DFT results

1. cubic Y3UOs4 (space group Im-3m, no. 229): r2SCAN maximum local moment m_max 1.14 μ_B, magnetization 0.00 T, abs((N_↑ − N_↓)/(N_↑ + N_↓)) at EF 0.0 %, min(E_non-FM) − EFM -53 meV per magnetic atom
2. orthorhombic CrTiF6 (space group Imma, no. 74): r²SCAN+U maximum local moment m_max 2.45 μ_B, magnetization 0.34 T, min(E_non-FM) − EFM 1 meV per magnetic atom
3. orthorhombic LiVO2 (space group Cmc21, no. 36): r²SCAN+U maximum local moment m_max 1.46 μ_B, magnetization 0.00 T, min(E_non-FM) − EFM -59 meV per magnetic atom
4. orthorhombic Fe3B (space group Cmcm, no. 63): PBE maximum local moment m_max 2.28 μ_B, magnetization 1.77 T, abs((N_↑ − N_↓)/(N_↑ + N_↓)) at EF 25 %, min(E_non-FM) − EFM 39 meV per magnetic atom [experimental value: Fe3B (tetragonal, I-4): saturation magnetisation 1.61 T (298 K)]